Computed values

crystal, symmetry, case, method, remark, theoretical lowest direct band-gap energy E_dir [eV]
monoclinic Cd2As3I, "C2/c, #15", -, HSE06@PBE, -, 1.640
rhombohedral ScAl3O6, "R-3, #148", -, r²SCAN+rVV10, -, 5.810
rhombohedral perovskite potassium niobate, -, -2.4% [11-20] uniaxial strain, GW (G₀W₀@PBE), -, 4.107
rhombohedral Si4Ge3Sn, "R3m, #160", -, DFT (PBE), doubtful: the gap is so narrow that the bands may be crossed or inverted, 0.140